Crystal; Symmetry; Theory; Result
GaZrSc; I4mm; r2SCAN; formation energy -0.42 eV atom⁻¹
CmSbSe; P4/nmm; r²SCAN+rVV10; "average QTAIM atomic volume of Cm 20.4 Å^3; average Bader volume per Sb atom 28.1 Å^3; average Bader volume per Se atom 29.3 Å^3"
ordered Ba0.1Sr0.4Ca0.5; P4/mmm; r2SCAN; "mean net atomic charge of Ba from Bader analysis 0.58 e; mean net atomic charge of Sr from Bader analysis 0.77 e; mean net atomic charge of Ca from Bader analysis -0.73 e"
Cr5O9; P-1; HSE06; calculated band gap in one spin channel 4.61 eV